wurtzite AlN alloyed with B at 4.17% of the cation sites (film orientation (0001), +1% biaxial strain, single quasi-random Al₄₆B₂N₄₈ supercell, mono-domain) was studied in DFT-PBEsol (remark: the same calculation in r2SCAN+rVV10 missed its lab check), where its d33,f along the film normal equals 5.30 pm/V.